DFT results

strontium gold zinc silicide (SrAu2ZnSi) in I-4m2 by r2SCAN → mean atomic volume 21 A^3/atom